When orthorhombic CrGa2O8Te (space group #65) (under biaxial strain of +1.2% in the (001) plane) is calculated with HSE06, the largest local magnetic moment (spin contribution) is 2.123 Bohr magnetons.
We ran PET-MAD-S 1.6 (machine-learned potential) on KSeO4 (space group P-1) (+2.25% uniaxial strain along [100]) and found that its total energy per atom referenced to zero strain is 0.429 meV atom⁻¹ and its uniaxial stress (tension positive) is 0.360 GPa.
We ran PBEsol on YZnSn (space group P63/mmc) and found that its ΔEf is -0.66 eV atom⁻¹.
We ran HSE06 on tetragonal Au4Pb (space group #139) (remark: doubtful: it includes the strain energy of another functional's geometry) and found that its ΔEf is 0.23 eV atom⁻¹.